crystal, symmetry, theory, bulk modulus B0 [GPa]
orthorhombic ZnIn₂SnN₄, Pmn2₁, r2SCAN+rVV10, 149
rhombohedral Cu₂SnBi₆, R-3m, r2SCAN+rVV10, 43
rhombohedral In₃GaS₄, R3m, r2SCAN+rVV10, 33
hexagonal HfTaIr₆B₈, P-6, r2SCAN, 287
monoclinic Be₂AlF₇, C2, r2SCAN, 75
trigonal YSi₃O, P-3m1, r2SCAN+rVV10, 103
rhombohedral Nb₄C₃O₂, R-3m, r2SCAN, 120
hexagonal ScCrBC, P6₃mc, r2SCAN, 190
rhombohedral AgThPa₂N₅, R3m, r2SCAN, 154
tetragonal K₅MnZrTaO₅F₆, P4/nmm, r2SCAN+U+rVV10, 86
hexagonal Mg₃SiB₄, P-6m2, r2SCAN, 121
hexagonal MgAl₃B₈, P6/mmm, r2SCAN, 188
Zn2Ga2O5, R3m, r2SCAN, 184
triclinic Cs₂Rb₂TiO₄, P-1, r2SCAN, 28
FeCo2B, Pnma, r2SCAN, 233
monoclinic Cs₁₀Hf₅O₂F₃₀, C2/m, r2SCAN+rVV10, 28